Compound & Space group & System & Method & Remark & Result \\
\hline
wurtzite-type AlN with calcium substituted on 8.33% and zirconium on 8.33% of the cation sites & - & (0001) film, ε_xx = ε_yy = 0%, single SQS cell (Al40Ca4Zr4N48) & r2SCAN+rVV10 & - & effective coordination number of N 3.7; mean bond length of N 1.918 Å \\
bixbyite In2O3 & Ia-3 & C on O's site next to F on O's site, charge -1, atom: F with 4 In at 2.20 to 2.66 Å and 2 O at 2.62 to 2.73 Å, part of the defect & DFT (r2SCAN) & - & Bader charge of F (ground state) -0.82 e \\
the reaction Mo(OH)* → Mo* + OH* on Mo(111) & - & - & harmonic transition-state theory on optB88-vdW//rev-vdW-DF2 & the same calculation in rev-vdW-DF2 missed its lab check on barriers & log10 of the forward rate constant in s⁻¹ (200 °C) 6.6; log10 of the forward rate constant in s⁻¹ (300 °C) 7.8; log10 of the forward rate constant in s⁻¹ (400 °C) 8.7; log10 of the backward rate constant in s⁻¹ (300 °C, per site at unit coverages) 10.3 \\
amorphous In-Ga-Zn-O (In:Ga:Zn = 1:3:2) & - & O atom (bonded to 1 In and 2 Ga; 2.88 Å from the defect) at interstitial H (charge -1; as H on metal; nearest metals In at 1.7 Å, Zn at 1.9 Å, Ga at 2.3 Å, Ga at 2.9 Å and In at 3.3 Å) & LAK on r2SCAN geometries & such values missed their lab check; a learned potential made the glass; usually not the lowest form at this charge & quadrupole coupling C_Q of ¹⁷O 3.03 MHz \\
H-transfer step from adsorbed CoH(PF3) to the Co(0001) surface, CoH(PF3)* → Co(PF3)* + H* & - & - & r2SCAN+rVV10//rev-vdW-DF2 & the same calculation in rev-vdW-DF2 missed its lab check; a ligand is bound by another atom than usual & activation barrier from the adsorbed reactant 0.06 eV \\
the gas-phase reaction GaMe2(OMe) → GaHMe2 + HCHO & - & - & r2SCAN-D4//PBE0-D3(BJ) & not checked against measurements; the saddle lies below the separated products & activation enthalpy at 298 K (one step) 138.6 kJ/mol \\
fluorinated α-Al2O3 (0001) surface with an F coverage of 10.2 nm⁻² & - & ligand transfer F* + Si(CH3)4 → CH3* + SiF(CH3)3, which hands CH3 to a top Al atom (originally bonded to 2 O and 2 F), 1.37 nm² surface cell & r2SCAN+rVV10 & the starting site has a lower form & zero-point correction to the activation barrier (from the adsorbed state) -0.03 eV; zero-point correction to the transition-state energy (relative to the separated reactants) -0.03 eV; zero-point correction to the adsorption energy before reaction 0 eV; zero-point correction to the reaction energy (from the separated reactants to the separated products) -0.02 eV \\
non-crystalline Ga-Zn oxide of metal composition Ga:Zn = 1:5 & - & O atom (neighbours Zn at 1.92 Å (which has 4 O), Zn at 1.95 Å (4 O), Zn at 1.96 Å (4 O), Zn at 2.10 Å (3 O); 2.55 Å from the defect) at interstitial H (charge -1; as H on metal; nearest metals Zn at 1.7 Å, Zn at 2.0 Å, Zn at 2.2 Å, Zn at 3.0 Å and Ga at 3.2 Å) & HSE06 on r2SCAN geometries & such values missed their lab check; a learned potential made the glass; usually not the lowest form at this charge & quadrupole coupling C_Q of ¹⁷O -2.41 MHz; field-gradient asymmetry η 0.87 \\
electron-impact cracking of MoFCl3 gas to MoCl3⁺ + F + 2e⁻ & - & - & ωB97M-V//ωB97X-D3(BJ) & not checked against measurements & thermochemical threshold energy at 0 K 13.68 eV \\
RhCl(CO)2 on Si-precovered Rh(111) (9.9 Si/nm²) & - & surface cell area 1.01 nm² & rev-vdW-DF2 & a pose with a barely broken bond is lower; an adsorbed state may be short-lived; it may split as it lands & net Bader charge on the adsorbate -2.31 e; work function change on adsorption -0.18 eV; highest harmonic wavenumber of the adsorbate 2030 cm-1 \\
H-transfer step from adsorbed CH3C(CH)CHC(CH3)CH2O to the Ru(10-11) surface, CH3C(CH)CHC(CH3)CH2O* → CH3C(C)CHC(CH3)CH2O* + H* & - & - & harmonic transition-state theory on optB88-vdW//rev-vdW-DF2 & the same calculation in rev-vdW-DF2 missed its lab check on barriers & log10 of the forward rate constant in s⁻¹ (200 °C) 9.6; log10 of the forward rate constant in s⁻¹ (300 °C) 10.2; log10 of the forward rate constant in s⁻¹ (400 °C) 10.7; log10 of the backward rate constant in s⁻¹ (300 °C, per site at unit coverages) 5.6 \\
gas-phase dissociative ionization e⁻ + SiF3(NMe2) → SiF2(NMe2) + F⁺ + 2 e⁻ & - & - & CCSD(T)//ωB97X-D3(BJ) & not checked against measurements & thermochemical threshold energy at 0 K 24.37 eV \\
AlN(0001) with 3/4 ML NH2 and 1/4 ML NH3 on the top-layer Al atoms & - & reaction N-H* + Hf(NEtMe)4 → N-Hf(NEtMe)3* + HNEtMe (Hf(NEtMe)4 = tetrakis(ethylmethylamido)hafnium), at a gas pressure of 10 Pa, in a 1.00 nm² simulation cell & transition-state theory on r2SCAN+rVV10 & this method missed its lab check on sticking probabilities; crowded by its periodic images; the polar slab has an unscreened field & log10 of the net rate per site in s⁻¹, ignoring competing reactions (150 °C) -4.8; log10 of the net rate per site in s⁻¹, ignoring competing reactions (250 °C) -4.8; log10 of the net rate per site in s⁻¹, ignoring competing reactions (350 °C) -4.8; log10 of the net rate per site in s⁻¹, ignoring competing reactions (450 °C) -4.8 \\
gas-phase reaction SnCl3(NEt2) → SnHCl3 + EtN=CHMe & - & - & transition-state theory on ωB97M(2)//PBE0-D3(BJ) & not checked against measurements & log10 of the high-pressure rate constant in s⁻¹ (200 °C) -12.2; log10 of the high-pressure rate constant in s⁻¹ (300 °C) -7.7; log10 of the high-pressure rate constant in s⁻¹ (400 °C) -4.6 \\
gaseous Mo(PhEt)2 & - & PhEt: ethylbenzene & PBE0-D3(BJ) & - & shortest Mo-C distance (centre to ligand) 2.261 Å; longest Mo-C distance (centre to ligand) 2.272 Å; intrinsic atomic orbital charge on the central Mo 0.37 e; Bader charge on the central Mo 0.95 e \\
monoclinic HfO2 & P21/c & Si on Hf's site next to a vacancy of O, charge -2, on the O site with 3 Hf at 2.04 to 2.14 Å, atom: Hf with 6 O at 2.04 to 2.27 Å and 1 Si at 2.81 Å, 2.2 Å from the defect & r2SCAN ΔSCF & such values missed their lab check, which had only other elements; the frozen core may make Hf's shifts 10 to 20% too large & core-level Hf 4f binding-energy shift (relative to the perfect crystal) -1.39 eV; initial-state part of the Hf 4f shift (relative to the perfect crystal) -0.72 eV; final-state (screening) part of the Hf 4f shift (relative to the perfect crystal) -0.67 eV \\